Simulation summary

When an O atom (bonded to 1 In, 1 Ga and 1 Zn; 3.53 Å from the defect) at an O vacancy (charge 0; the missing O was bonded to 1 In, 1 Ga and 1 Zn; nearest metals In at 1.4 Å, Ga at 1.4 Å, Zn at 2.6 Å, Zn at 3.4 Å and Zn at 3.5 Å) in amorphous InGaZnO4 with a low mass density of 5.24 g cm⁻³ is calculated with LAK on r2SCAN geometries (remark: such values missed their lab check; a learned potential made the glass), the electric quadrupole coupling constant C_Q of the O-17 nucleus is 4.58 MHz.